Simulation summary

corundum (Al2O3), Mg at the Al position complexed with Zn at the Al position, in its lowest form at each charge by HSE06 (remark: the supercell may bias an open shell's anisotropy; not checked against measurements) -> formation energy relative to the unstrained crystal at -1.5% hydrostatic volume strain, charge -1, Fermi energy at the valence band edge 219 meV, formation energy relative to the unstrained crystal at +1.5% hydrostatic volume strain, charge -1, Fermi energy at the valence band edge -221 meV, formation energy at -2% (001) biaxial strain relative to the unstrained crystal, charge state -1, Fermi level at the valence band maximum 428 meV, formation energy at +2% (001) biaxial strain relative to the unstrained crystal, charge state -1, Fermi level at the valence band maximum -706 meV, formation energy at -1% strain under [100] uniaxial stress relative to the unstrained crystal, charge state -1, energetically most favourable orientation, Fermi level at the valence band maximum 63 meV, formation energy at +1% strain under [100] uniaxial stress relative to the unstrained crystal, charge state -1, energetically most favourable orientation, Fermi level at the valence band maximum -140 meV
monoclinic HfO2 (P2_1/c, No. 14), N at the O position complexed with Y at the Hf position, in its lowest form at each charge by HSE06 (remark: not checked against measurements) -> formation energy relative to the unstrained crystal at -1.5% hydrostatic volume strain, charge +4, Fermi energy at the valence band edge 320 meV, formation energy relative to the unstrained crystal at +1.5% hydrostatic volume strain, charge +4, Fermi energy at the valence band edge -366 meV, formation energy at -2% (001) biaxial strain relative to the unstrained crystal, charge state +4, Fermi level at the valence band maximum 139 meV, formation energy at +2% (001) biaxial strain relative to the unstrained crystal, charge state +4, Fermi level at the valence band maximum -497 meV, ΔE^f (q = +4, EF = Ev, σ ∥ [100], ε = -1%) 40 meV, ΔE^f (q = +4, EF = Ev, σ ∥ [100], ε = +1%) -57 meV